Simulation summary

Task: estimate the DFT (r2SCAN) result for CdIn2SiO6 [R3] (+3% uniaxial strain along [0001]).
Answer: mean electron effective mass 0.22 electron masses

Task: estimate the DFT (r2SCAN) result for AsLiNP [I2₁2₁2₁].
Answer: mean electron effective mass 0.41 electron masses

Q: What does DFT-PBEsol give for Be₃Hg₂Se₃Te₂ [Cm] (-1% [010] uniaxial strain)?
A: The mean electron effective mass is 0.11 electron masses.

Q: What does MS-PBEl give for C₂H₈N₂ [P2₁/c]?
A: The mean electron effective mass is 0.66 electron masses.

Task: estimate the DFT-PBEsol result for CaGa₄O₇ [C2/c].
Answer: mean electron effective mass 0.35 electron masses

Q: What does GLLB-SC give for NaBrF2 [R-3m] (at 5 GPa) (remark: doubtful: the differences between the cells may be largely numerical noise or rounding)?
A: The mean electron effective mass is 1.21 electron masses.

Task: estimate the MS1 result for CuH₃K [I4/mmm].
Answer: mean electron effective mass 0.27 electron masses

Task: estimate the r2SCAN+rVV10 result for C₄H₁₀N₄O₂ [P1̄] (at 4 gigapascals) (remark: doubtful).
Answer: mean electron effective mass 1.53 electron masses

Q: What does DFT-PBEsol give for zinc antimonate [C2/m]?
A: The mean electron effective mass is 0.20 electron masses.

Q: What does mBEEF give for Al₇NSb₆ [I4̄m2]?
A: The mean electron effective mass is 0.33 electron masses.

Q: What does DFT-PBEsol give for a 2D sheet of hafnium(IV) oxide?
A: The mean electron effective mass is 1.44 electron masses.

Task: estimate the hybrid DFT (HSE06) result for Li5SbO5 [C2/m] (on the lattice of Li5BiO5).
Answer: mean electron effective mass 0.51 electron masses

Q: What does DFT (r2SCAN) give for YbTaO4 [I41/amd]?
A: The mean electron effective mass is 0.59 electron masses.

Task: estimate the r2SCAN+rVV10 result for CdMgO₄Pb₂ [Pmm2] (keeping the MgCdSn₂O₄ lattice) (remark: doubtful).
Answer: mean electron effective mass 0.47 electron masses

Task: estimate the optB88-vdW+U result for C14H22CuN4 [P-1] (remark: doubtful).
Answer: mean electron effective mass 5.23 electron masses

Q: What does DFT-PBEsol give for Al₃As₄In₃P₂ [P3m1] ((0001)-plane biaxial strain: +1.5%, cell clamped out of plane)?
A: The mean electron effective mass is 0.05 electron masses.